Calculated properties

| compound | symmetry | system | functional | WF [eV] |
|---|---|---|---|---|
| AgAu5Si | P4/mmm | (001) surface | r²SCAN | 5.12 |
| Ca3PdCu | P2_1/m | (100) face | r²SCAN | 2.91 |
| CuPtSbS2 | Cmc21 | (150) surface | r²SCAN+rVV10 | 5.22 |
| Zr4AlN2 | Cmcm | (110) face | r²SCAN | 2.97 |